[r2SCAN+rVV10] gaseous antimony tribromide (SbBr3), Sb atom (bonded to 3 Br), molecule in vacuo: Sb–Br bond length = 2.50 Å